Q: What does r2SCAN+rVV10 give for the etch step (*Ge)(*Si)GeF2 + F2(g) → (*Si)GeF3 + *GeF (F2 breaking the Ge-Ge back bond; once the site has reacted with 1 F2) on Si0.5Ge0.5(100)-(2×1), with one F on each dimer atom (at the Ge that starts bonded to F at 1.72, F at 1.78, Si at 2.40 and Ge at 2.43 Å, whose 2.43 Å bond breaks, 1.22 nm² cell) (remark: one random arrangement of the alloy)?
A: The zero-point energy difference, product minus isolated reactants is 0.06 eV.

Task: estimate the PBEsol result for the band of the rock of CH2 bonded to C and Ga (3 modes per cell) at the reacting site after the step O-H* + GaEt3 → O-GaEt2* + C2H6 on hydroxylated (-111) surface of monoclinic HfO<sub>2</sub> with 2.3 terminal OH/nm² and 2.3 bridging OH/nm² (1.3 nm² supercell) (remark: not checked against measurements; the product may have lower forms).
Answer: infrared band strength per cell for out-of-plane polarisation 140 km/mol

Task: estimate the PBEsol on r2SCAN geometries result for osmium diffusing by the vacancy mechanism in TiSi (titanium monosilicide) in Pnma, No. 62 (replacing titanium, paired with a titanium vacancy, axes b < c < a, rich limits from the pure elements or spontaneous vacancy formation, competing compounds not considered) (remark: the same calculation in r2SCAN missed its lab check; diffusion in real samples may be far faster).
Answer: E<sub>a</sub> for diffusion, equilibrium c<sub>v</sub>, Ti-rich 6.24 eV and E<sub>a</sub> for diffusion, equilibrium c<sub>v</sub>, Si-rich 4.53 eV

Q: What does PBEsol on HSE06 geometries give for substitutional mercury (HgGe) in alpha-germanium (at the measured lattice, charge -1, spin 1/2, about Cs symmetry, nucleus: Ge with 4 Ge at 2.43 to 2.46 Å, 6.26 Å from the atom with the most spin) (remark: probably depends on the cell's size; sensitive to the k-mesh; the isotropic part lacks core polarization)?
A: The isotropic hyperfine coupling A<sub>iso</sub> of the ⁷³Ge nucleus is -2.57 MHz and the anisotropic ⁷³Ge hyperfine coupling constant b (A∥ = a + 2b) is -0.91 MHz.

Task: estimate the r2SCAN+rVV10 result for initially clean m-ZrO<sub>2</sub>(001) after O → 2 Br exchange at 5.6 O/nm² (rearranged structure) (surface unit cell of 1.07 nm²) (remark: a rebuilt layer, which a real surface needn't reach; from a provisional projection).
Answer: mean Br-Zr ICOHP for added Br bonded to 2 Zr -2.88 eV and mean ICOBI per Br–Zr bond, added Br with 2 Zr neighbours 0.53

Task: estimate the HSE06 ΔSCF on r2SCAN geometries result for an O atom (neighbours Ga at 1.83 Å (which has 4 O), Ga at 1.84 Å (4 O), Zn at 2.08 Å (4 O); 2.72 Å from the defect) at interstitial H (charge -1; as H on metal; nearest metals Zn at 1.7 Å, Zn at 1.8 Å, Ga at 3.0 Å, Ga at 3.1 Å and Ga at 3.1 Å) in non-crystalline Ga-Zn oxide of metal composition Ga:Zn = 1:1 (remark: not checked against measurements; a learned potential made the glass; usually not the lowest form at this charge; without the cell's charged background, about 0.2 eV higher per unit of positive charge).
Answer: O 1s BE shift vs. mean O BE of the defect-free film -0.62 eV

Task: estimate the r2SCAN result for an O atom (bonded to 4 Zn; 2.79 Å from the defect) at two interstitial H from a split H2 (charge 0; as one H on metal and a hydroxyl; the metals nearest to either H are Zn at 1.6 Å, Zn at 2.4 Å, Zn at 2.5 Å, In at 2.6 Å and In at 2.7 Å) in amorphous In-Zn oxide (In:Zn = 1:5) (remark: such values missed their lab check; a learned potential made the glass; includes a lasting rearrangement of the glass).
Answer: oxygen-17 quadrupolar coupling C_Q -0.79 MHz and η (EFG) 0.65

Task: estimate the RPBE//rev-vdW-DF2 result for cyclo-[CCHCHCHCH] on Al-terminated Ni<sub>2</sub>Al<sub>3</sub>(10-11) (remark: the same calculation in rev-vdW-DF2 missed its lab check).
Answer: formation energy relative to CH<sub>4</sub>(g) and H<sub>2</sub>(g) 6.07 eV

Q: What does r2SCAN give for GaAlAs2 (P-4m2) with Be on 3.12% of the Ga sites (3.4×10²⁰ cm⁻³) (ordered alloy, periodic array of neutral dopants, at the undoped r2SCAN lattice, no spin-orbit coupling) (remark: the same calculation in HSE06 missed its lab check)?
A: The theoretical ΔE<sub>g</sub> (undoped host, same hole density, jellium background) is 0.007 eV, the optical gap widening in a charged cell of the undoped host with as many holes and a uniform negative background is 0.173 eV, the optical effective mass of the undoped host with the same number of holes in a jellium background is 0.469 m_0 and the unscreened ħω_p (undoped host, same hole concentration in jellium) is 1.00 eV.

Q: What does PBEsol on HSE06 geometries give for the nitrogen-tantalum pair (NO–TaHf) in HfZrO<sub>4</sub> (HZO) in Pc, No. 7 (polar orthorhombic phase, Hf and Zr in alternate (001) planes, charge -1, spin 1/2, on the O site with 2 Hf and 2 Zr at a mean 2.19 Å, about C1 symmetry, nucleus: Ta with 1 N at 2.03 Å and 6 O at 2.06 to 2.35 Å, part of the defect and with the most spin)?
A: The spin density integrated over the atom's Voronoi cell is 0.474 electrons.

Q: What does PBE0-D3(BJ)/SMD//B3LYP-D4 give for the aqueous cleavage of the Si-Ge bond of SiF3-Ge(SiH3)3 (a cluster model of SiGe) by F⁻ (3 further explicit waters, etchant at 1 mol/L, associative path) (remark: this method missed its lab check)?
A: The ΔG‡ of TS5 measured from the separated reactants (H-transfer step, 25 °C) is -13.3 kJ/mol and the Gibbs free energy change from the separated reactants to the product complex at 25 °C is -87.4 kJ/mol.

Task: estimate the HISS result for vanadium substituting for lanthanum in A-type lanthana (total magnetic moment 2 μB for q = 0 and 3 μB for q = -1) (remark: such values missed their lab check).
Answer: E(q = 0, R<sub>eq</sub> of q = -1) − E(q = 0, R<sub>eq</sub> of q = 0) 2.46 eV

Q: What does r2SCAN give for Zr at the Rh(111)/α-quartz SiO<sub>2</sub>(0001) coincidence interface with O-terminated SiO<sub>2</sub> (most stable interstitial site, solute density one per 0.81 nm², cells matched 13:4 at the surfaces, in-plane twist 13.9°, SiO<sub>2</sub> strains -1.5% and -1.5%) (remark: not checked against measurements; an idealized interface, with no sites tried inside the SiO2)?
A: The energy of the segregated solute minus that of the solute on a substitutional site in bulk Rh is -2.68 eV.

Task: estimate the r2SCAN+rVV10 result for the band of the Ti-O stretch of O bonded to Hf and Ti (one mode per cell) at the reacting site after the step Hf-O-H* + Ti(OMe)4 → Hf-O-Ti(OMe)3* + MeOH (earlier: HfCl4 binds at O-H and loses Cl as HCl, then H2O replaces the grafted group's Cl with OH, releasing HCl (three times)) on α-cristobalite SiO2(101) with 4.9 single silanols per nm² (1.6 nm² cell) (remark: such values missed their lab check in r2SCAN+rVV10; the product may have lower forms; less sure, as it couples to atoms that were held).
Answer: harmonic frequency 779 cm⁻¹ and ν̃_harm with H replaced by ²H 779 cm⁻¹

Task: estimate the r2SCAN+rVV10 result for the band of the antisymmetric C-H stretch of CH3 bonded to Si (6 modes per cell) at the reacting site after the step SiMe3(NMe2) → SiMe3* + NMe2* on O-covered W(110) (2×1, 0.5 ML, threefold hollows) (1.1 nm² supercell) (remark: such values missed their lab check in r2SCAN+rVV10; the product may have lower forms).
Answer: ω<sub>harm</sub> (lowest mode of the band) 3073 cm⁻¹ and harmonic vibrational frequency of the band's highest mode 3133 cm⁻¹

Q: What does r2SCAN give for an In atom (bonded to 5 O; 3.91 Å from the defect) at an O vacancy holding one H (charge -1; as H on metal; the missing O was bonded to 3 In; nearest metals In at 1.7 Å, In at 1.9 Å, In at 2.3 Å, Zn at 3.0 Å and In at 3.8 Å) in amorphous In-Zn oxide (In:Zn = 5:1) (remark: such values missed their lab check, which had only other elements; a learned potential made the glass; it may ionize in a larger cell; metals trap two of the electrons, and in HSE06 such forms are almost never as stable as charge +1)?
A: The C_Q(¹¹⁵In) is 175 MHz and the η (EFG) is 0.65.

Task: estimate the HSE06 result for the aluminum-oxygen pair (AlSi–ON) in Si<sub>2</sub>N<sub>2</sub>O (disilicon dinitride oxide) in Cmc2<sub>1</sub>, No. 36 (lowest-energy configuration for each charge state) (remark: not checked against measurements).
Answer: ΔE^f (q = 0, hydrostatic, ΔV/V<sub>0</sub> = -1.5%) 38 meV, ΔE^f (q = 0, hydrostatic, ΔV/V<sub>0</sub> = +1.5%) -45 meV, strain-induced shift in formation energy under -2% in-plane biaxial strain on (001), charge state q = 0 86 meV, strain-induced shift in formation energy under +2% in-plane biaxial strain on (001), charge state q = 0 -143 meV, change in defect formation energy at -1% strain under uniaxial stress along [100], charge state 0 38 meV and change in defect formation energy at +1% strain under uniaxial stress along [100], charge state 0 -42 meV

Q: What does r2SCAN give for an In atom (bonded to 6 O; 3.74 Å from the defect) at an O vacancy holding one H (charge -1; as H on metal; the missing O was bonded to 4 In; nearest metals In at 2.2 Å, In at 2.3 Å, In at 2.5 Å, In at 2.6 Å and Ga at 3.5 Å) in amorphous In-Ga-Zn oxide (In:Ga:Zn = 3:1:1) (remark: such values missed their lab check, which had only other elements; a learned potential made the glass; it may ionize in a larger cell; metals trap two of the electrons, and in HSE06 such forms are almost never as stable as charge +1)?
A: The C_Q(¹¹⁵In) is 167 MHz and the η (EFG) is 0.89.

Q: What does HSE06 give for Mg on Ga's site next to Mn on Ga's site in wurtzite GaN in P63mc (charge -1, spin 2, about Cs symmetry, nucleus: Mn with 4 N at 1.89 to 2.02 Å, part of the defect and with the most spin) (remark: not checked against measurements)?
A: The ⁵⁵Mn NQCC (eQV_zz/h) is 60.5 MHz and the quadrupole asymmetry parameter is 0.82.

Q: What does DLPNO-CCSD(T)/CBS//B3LYP-D4 plus ωB97M-V/SMD solvation give for the aqueous oxidation of the Si-H bond of SiH2(CH3)-H (a cluster model of hydrogen-rich SiC or SiCO) by peracetic acid (explicit solvation by 3 further H2O, 1 mol/L etchant, a pathway other than the lowest identified, oxidation proceeding in one step) (remark: this method missed its lab check)?
A: The activation free energy at 25 °C (largest rise from the reactants or any earlier minimum) is 143.7 kJ/mol.

Q: What does r2SCAN+rVV10 give for a free-standing (10-10) film of 6 cation layers cut from wurtzite (P63mc) AlN (3×2 cell, bare, doped with 1 Ga for Al per 92 Å² cell, dopants in the middle layers) (remark: not checked against measurements)?
A: The ECN_av(Ga) is 4.0, the avg. bond length (Ga) is 1.943 Å, the mean QTAIM charge of Ga is 1.61 e and the bond-vector change averaged over bonds far from the dopants is 0.00 Å.

Task: estimate the RPBE on r2SCAN geometries result for an extra Bi atom in amorphous W4N (relaxed from the largest voids, mean over sites) (remark: not checked against measurements; a learned potential made the glass; the glass settled further at some sites).
Answer: dissolution energy relative to bulk Bi 3.26 eV

Q: What does HISS give for a Si vacancy with added 3 H near the interface of nitrided SiO2 on 4H-SiC(11-20) (2.2 Å on the 4H-SiC side of interface 1) (remark: one site in one model; one charge is only metastable; the defect moves or rebonds away from this site; includes a wider rearrangement of the stack; its depth differs with its charge; the same calculation in HSE06 missed its lab check)?
A: The +3/+1 trap level above the valence band edge of 4H-SiC is -0.30 eV and the +2/+1 trap level above the valence band edge of 4H-SiC is -1.19 eV.

Task: estimate the rev-vdW-DF2 result for Zn6 supported on 4H-SiC(0001) with one H bonded to every surface Si atom (before reaction with the surface) (remark: the same calculation in r2SCAN+rVV10 missed its lab check; a larger cell may hold a lower, longer shape).
Answer: energy change on going from the flat-lying to the heaped or upright form -0.04 eV